First-principles data

Task: estimate the HSE06 on r2SCAN geometries result for an In atom (bonded to 6 O; 3.73 Å from the defect) at an O vacancy holding two H (charge +2; as one H on metal and a hydroxyl; the missing O was bonded to 4 In; nearest metals In at 2.1 Å, In at 2.5 Å, In at 2.6 Å, In at 3.1 Å and In at 3.7 Å) in amorphous oxide with a metal composition of In:Ga:Zn = 3:1:1 (remark: such values missed their lab check, which had only other elements; a learned potential made the glass).
Answer: ¹¹⁵In quadrupolar coupling constant C_Q -196 MHz